First-principles data

At the LAK on r²SCAN geometries level, a Zn atom (bonded to 5 O at 1.93 to 2.50 Å) in amorphous InGaZnO4 (cooled at 270 K/ps) (defect-free, quenched sample 2) (remark: such values missed their lab check; a learned potential made the glass) shows a ⁶⁷Zn quadrupolar coupling constant C_Q of 25.5 MHz.